Calculated properties

| formula | space group | theory | difference between the direct and fundamental band gaps (HSE06+SOC) [eV] | HSE06 energy gap without minus with spin-orbit interaction [eV] |
|---|---|---|---|---|
| cubic Hg3B2H8Te2 | I213, #199 | HSE06 with spin-orbit coupling | 0.00 | 0.21 |